Computed values

With rev-vdW-DF2, we obtain for one Rh atom filling a single Ti vacancy 0.8 Å beneath the Si/Ti-terminated (210) facet of TiSi (b < c < a setting) (remark: this method missed its lab check on pure metals) an E_f(Rh_Ti) with respect to solid Rh and Ti of 0.48 eV and an energy of segregation from the corresponding site 5.1 Å deep to this site (negative if favorable) of -0.74 eV.